Crystal & System & Functional & Remark & Energy of the transition state less that on the clean surface, both relative to the gas [eV] \\
\hline
IrCl(CO)₃* → Ir(CO)₃* + Cl* on Si-terminated IrSi(011) (b < a < c) with 7.6 I nm⁻² preadsorbed & simulation cell of 1.57 nm² in the surface plane & rev-vdW-DF2 & this method missed its lab check on clean surfaces' barriers; the saddle has no imaginary mode on a rigid slab; the layer rearranges into a higher form than its reference, and a lower one may exist; it binds differently on the clean surface & 4.32 \\
the reaction SiH2Cl2* → SiHCl2* + H* on Si-terminated Mo3Si(110) precovered with 17.0 O per nm² & 1.35 nm² cell & r2SCAN+rVV10//rev-vdW-DF2 & the same calculation in rev-vdW-DF2 missed its lab check on clean surfaces' barriers; the layer has a lower arrangement that the search missed; the barrier may be too high, as the path starts above the reactants' lowest state; the surface itself rearranges; counts from the reactant's rearranged layer; the top may be too high, as its layer is in a higher form than the reactant's; the search may have missed a lower arrangement of the layer; may include a further rebuilding of the surface; it binds differently on the clean surface & 7.45 \\
Co(CO)₄* → Co(CO)₃* + CO* on the Co/Si-terminated CoSi(100) surface with 20.5 preadsorbed Co atoms/nm² & simulation cell of 1.17 nm² in the surface plane & rev-vdW-DF2 & this method missed its lab check on clean surfaces' barriers; the clean surface's value is doubtful & -1.72 \\
cleavage of SiH₂I₂* into SiHI₂* and H* on CsCl-structured RuSi(110) with Ru/Si termination and 7.2 preadsorbed Cl per nm² & simulation cell of 0.97 nm² in the surface plane & optB88-vdW//rev-vdW-DF2 & the same calculation in rev-vdW-DF2 missed its lab check on clean surfaces' barriers; the surface itself rearranges; the layer rearranges into a higher form than its reference, and a lower one may exist; it binds differently on the clean surface; the clean surface's value is doubtful & 1.74 \\